## rhombohedral cadmium chloride (space group R-3m, no. 166), (0001)-oriented surface
r2SCAN+rVV10 results
E_surf: 0.11 J/m²

## trigonal Sn5Ti4O18 (space group P321, no. 150), (01-11)-oriented surface
r2SCAN results
E_surf: 1.31 J/m²

## CsK8Br (space group I4/mmm), (116) surface
r2SCAN+rVV10 results
E_surf: 0.16 J/m²

## monoclinic Lu2Ca2NaAsS4 (space group C2/m, no. 12), (201)-oriented surface
r2SCAN results
E_surf: 0.67 J/m²

## hexagonal Pb3Ac5Ge (space group P6_3/mcm, no. 193), (10-11)-oriented surface
r2SCAN results
E_surf: 0.76 J/m²

## Rb4TlZr7Ti4Nb7O42 (space group P1), (100) surface
r2SCAN results
remark: may be polar
E_surf: 0.31 J/m²

## tetragonal MgLiKSiS4 (space group I-4, no. 82), (101)-oriented surface
r2SCAN+rVV10 results
E_surf: 0.56 J/m²

## orthorhombic Au3Ag2Rb (space group Cmmm, no. 65), (130)-oriented surface
r2SCAN results
E_surf: 0.71 J/m²